How well do first-principles methods describe Dy5S7 (C2/m)?

### Density
| source | value | notes |
|---|---|---|
| experiment | 6.35 g/cm³ | - |
| r2SCAN+rVV10 | 6.4 g/cm³ | calculated |
| r2SCAN | 6.32 g/cm³ | calculated |